{"formula": "(0001)-oriented wurtzite GaN between short-circuited tantalum-terminated TaC(111) electrodes", "case": "single-domain film of 8 cation layers, rocksalt TaC strained to the film lattice", "xc": "RPBE on r²SCAN+rVV10 geometries", "remark": "the same calculation in HSE06 missed its lab check; an interface reacted; a band edge is near the Fermi level in r2SCAN+rVV10, so carriers may spill into the film; in GaN, electron barriers came out too high and hole barriers too low", "n-type SBH (polarization away from the interface) [eV]": 0.36, "φ_Bn at the interface where P points from the film into the electrode [eV]": 0.02, "p-type SBH (polarization away from the interface) [eV]": 1.66, "p-type Schottky barrier with polarisation pointing towards the interface [eV]": 2.00}
{"formula": "shorted MIM capacitor with a wurtzite GaN(0001) dielectric and Mo(110) electrodes", "case": "thickness 8 cation planes, bcc-Mo strained in plane to the ferroelectric, atomically sharp interfaces, monodomain", "xc": "HSE06 band edges on the r²SCAN+rVV10 line-up", "remark": "this method missed its lab check; a band edge is near the Fermi level in r2SCAN+rVV10, so carriers may spill into the film; in GaN, electron barriers came out too high and hole barriers too low", "n-type SBH (polarization away from the interface) [eV]": 0.58, "φ_Bn at the interface where P points from the film into the electrode [eV]": 1.74, "p-type SBH (polarization away from the interface) [eV]": 2.66, "p-type Schottky barrier with polarisation pointing towards the interface [eV]": 1.50}
{"formula": "short-circuited W(110)/Pca2_1-Hf0.5Zr0.5O2(001)/W(110) heterostructure", "case": "8 cation planes thick, ordered alloy, bcc W strained to fit the film, abrupt single-domain model, polarization counted from cubic fluorite, with 1/2 O removed and 1/2 F added for each outermost cation at its top interface, polarized away from the top interface", "xc": "r²SCAN+rVV10", "remark": "the same calculation in HSE06 missed its lab check", "n-type SBH (polarization away from the interface) [eV]": 1.40, "φ_Bn at the interface where P points from the film into the electrode [eV]": 1.89, "p-type SBH (polarization away from the interface) [eV]": 3.22, "p-type Schottky barrier with polarisation pointing towards the interface [eV]": 2.72}
{"formula": "a shorted capacitor of tetragonal (P4mm) BaTiO3 (001) between O-ended RuO2(110) electrodes", "case": "11 cation planes thick, ending in BaO, rutile RuO2 strained to fit the film, single domain", "xc": "TASK on r²SCAN+rVV10 geometries", "remark": "the same calculation in HSE06 missed its lab check; an interface reacted; sensitive to spin", "n-type SBH (polarization away from the interface) [eV]": 1.05, "φ_Bn at the interface where P points from the film into the electrode [eV]": 0.94, "p-type SBH (polarization away from the interface) [eV]": 1.55, "p-type Schottky barrier with polarisation pointing towards the interface [eV]": 1.66}
{"formula": "a shorted capacitor of polar (Pca21) Hf0.5Zr0.5O2 (111) between Ru(0001) electrodes", "case": "6 cation planes thick, ordered alloy, hcp Ru strained to fit the film, abrupt single-domain model, polarization counted from cubic fluorite, with 1/2 O added for each outermost cation at its top interface, polarized toward the top interface", "xc": "TASK on r²SCAN+rVV10 geometries", "remark": "the same calculation in HSE06 missed its lab check", "n-type SBH (polarization away from the interface) [eV]": 2.27, "φ_Bn at the interface where P points from the film into the electrode [eV]": 2.88, "p-type SBH (polarization away from the interface) [eV]": 3.07, "p-type Schottky barrier with polarisation pointing towards the interface [eV]": 2.46}
{"formula": "a shorted capacitor of polar (Pca21) Hf0.5Zr0.5O2 (001) between W-ended WN(0001) electrodes", "case": "8 cation planes thick, ordered alloy, NiAs-type WN strained to fit the film, abrupt single-domain model, polarization counted from cubic fluorite", "xc": "TASK on r²SCAN+rVV10 geometries", "remark": "the same calculation in HSE06 missed its lab check; the electrode is strained by up to 7.2%", "n-type SBH (polarization away from the interface) [eV]": 2.53, "φ_Bn at the interface where P points from the film into the electrode [eV]": 2.48, "p-type SBH (polarization away from the interface) [eV]": 2.83, "p-type Schottky barrier with polarisation pointing towards the interface [eV]": 2.88}
{"formula": "P4mm PbTiO3(001) ferroelectric capacitor with VO2-terminated SrVO3(001) top and bottom electrodes in short circuit", "case": "17 cation-containing layers, PbO facing the electrodes, cubic SrVO3 perovskite strained into registry with the film, atomically abrupt, monodomain", "xc": "RPBE on r²SCAN+rVV10 geometries", "remark": "the same calculation in HSE06 missed its lab check; carriers spilled into the film in r2SCAN+rVV10, so barriers and fields reflect a pinned band edge, not the interface", "n-type SBH (polarization away from the interface) [eV]": 0.60, "φ_Bn at the interface where P points from the film into the electrode [eV]": -0.40, "p-type SBH (polarization away from the interface) [eV]": 1.13, "p-type Schottky barrier with polarisation pointing towards the interface [eV]": 2.14}
{"formula": "shorted MIM capacitor with a wurtzite GaN(0001) dielectric and Rh(111) electrodes", "case": "8 cation layers thick, fcc Rh strained to match the film, abrupt interfaces, single domain", "xc": "r²SCAN+rVV10", "remark": "the same calculation in HSE06 missed its lab check; in GaN, electron barriers came out too high and hole barriers too low", "n-type SBH (polarization away from the interface) [eV]": 1.27, "φ_Bn at the interface where P points from the film into the electrode [eV]": 1.43, "p-type SBH (polarization away from the interface) [eV]": 1.05, "p-type Schottky barrier with polarisation pointing towards the interface [eV]": 0.88}
{"formula": "shorted MIM capacitor with a wurtzite AlN(0001) dielectric and Ag(111) electrodes", "case": "8 cation layers thick, fcc Ag strained to match the film, abrupt interfaces, single domain", "xc": "PBEsol on r²SCAN+rVV10 geometries", "remark": "the same calculation in HSE06 missed its lab check; the electrode is strained by up to 5.3%; an electrode reconstructed", "n-type SBH (polarization away from the interface) [eV]": 3.28, "φ_Bn at the interface where P points from the film into the electrode [eV]": 2.11, "p-type SBH (polarization away from the interface) [eV]": 0.91, "p-type Schottky barrier with polarisation pointing towards the interface [eV]": 2.08}
{"formula": "short-circuited NiSi2(001)/ZrO2(001)/NiSi2(001) capacitor with a ferroelectric Pca2_1 film and Ni-terminated electrodes", "case": "t_FE = 8 cation layers, NiSi2 (fluorite type) strained to match the FE, single domain, abrupt electrode/FE interfaces, P = 0 for cubic fluorite", "xc": "PBEsol in Quantum ESPRESSO on r²SCAN+rVV10 geometries", "remark": "the same calculation in HSE06 missed its lab check; the electrode is strained by up to 5.8%", "n-type SBH (polarization away from the interface) [eV]": 2.05, "φ_Bn at the interface where P points from the film into the electrode [eV]": 2.22, "p-type SBH (polarization away from the interface) [eV]": 1.77, "p-type Schottky barrier with polarisation pointing towards the interface [eV]": 1.60}
{"formula": "short-circuited V(110)/Pca2_1-HfO2(001)/V(110) heterostructure", "case": "abrupt single-domain model, 8 cation planes across the film, bcc V lattice-matched to the film by strain, cubic fluorite as the polarization reference", "xc": "LDA on r²SCAN+rVV10 geometries", "remark": "the same calculation in HSE06 missed its lab check", "n-type SBH (polarization away from the interface) [eV]": 1.07, "φ_Bn at the interface where P points from the film into the electrode [eV]": 0.81, "p-type SBH (polarization away from the interface) [eV]": 3.21, "p-type Schottky barrier with polarisation pointing towards the interface [eV]": 3.47}
{"formula": "short-circuited CoSi2(001)/ZrO2(001)/CoSi2(001) capacitor with a ferroelectric Pca2_1 film and Si-terminated electrodes", "case": "t_FE = 8 cation layers, CoSi2 (fluorite type) strained to match the FE, single domain, abrupt electrode/FE interfaces, P = 0 for cubic fluorite", "xc": "TASK on r²SCAN+rVV10 geometries", "remark": "the same calculation in HSE06 missed its lab check", "n-type SBH (polarization away from the interface) [eV]": 1.69, "φ_Bn at the interface where P points from the film into the electrode [eV]": 1.71, "p-type SBH (polarization away from the interface) [eV]": 3.39, "p-type Schottky barrier with polarisation pointing towards the interface [eV]": 3.38}
{"formula": "P4mm BaTiO3(001) ferroelectric capacitor with SrO-terminated SrRuO3(001) top and bottom electrodes in short circuit", "case": "9 cation planes thick, ending in TiO2, cubic perovskite SrRuO3 strained to fit the film, abrupt single-domain model, polarity named as it started", "xc": "PBEsol with a finer k-mesh on r²SCAN+rVV10 geometries", "remark": "the same calculation in HSE06 missed its lab check; the film is so thin that its interfaces distort its middle; the film lost most of its polarization as it relaxed", "n-type SBH (polarization away from the interface) [eV]": 0.56, "φ_Bn at the interface where P points from the film into the electrode [eV]": 0.48, "p-type SBH (polarization away from the interface) [eV]": 1.21, "p-type Schottky barrier with polarisation pointing towards the interface [eV]": 1.29}
{"formula": "(0001)-oriented wurtzite AlN between short-circuited nitrogen-terminated HfN(111) electrodes", "case": "8 cation layers thick, rock-salt HfN strained to match the film, abrupt interfaces, single domain", "xc": "r²SCAN+rVV10", "remark": "the same calculation in HSE06 missed its lab check", "n-type SBH (polarization away from the interface) [eV]": 1.04, "φ_Bn at the interface where P points from the film into the electrode [eV]": 2.69, "p-type SBH (polarization away from the interface) [eV]": 3.92, "p-type Schottky barrier with polarisation pointing towards the interface [eV]": 2.27}
{"formula": "(0001)-oriented wurtzite GaN between short-circuited nitrogen-terminated TaN(111) electrodes", "case": "8 cation layers thick, rock-salt TaN strained to match the film, abrupt interfaces, single domain", "xc": "PBEsol on r²SCAN+rVV10 geometries", "remark": "the same calculation in HSE06 missed its lab check; an electrode reconstructed; in GaN, electron barriers came out too high and hole barriers too low", "n-type SBH (polarization away from the interface) [eV]": 0.93, "φ_Bn at the interface where P points from the film into the electrode [eV]": 0.65, "p-type SBH (polarization away from the interface) [eV]": 0.99, "p-type Schottky barrier with polarisation pointing towards the interface [eV]": 1.27}
{"formula": "a shorted capacitor of wurtzite Al0.67Sc0.33N (0001) between Mo(110) electrodes", "case": "6 cation planes thick, ordered alloy with zigzag chains of the rarer cation, bcc Mo strained to fit the film, abrupt single-domain model", "xc": "RPBE on r²SCAN+rVV10 geometries", "remark": "the same calculation in HSE06 missed its lab check; the film is so thin that its interfaces distort its middle", "n-type SBH (polarization away from the interface) [eV]": 0.78, "φ_Bn at the interface where P points from the film into the electrode [eV]": 1.26, "p-type SBH (polarization away from the interface) [eV]": 2.15, "p-type Schottky barrier with polarisation pointing towards the interface [eV]": 1.67}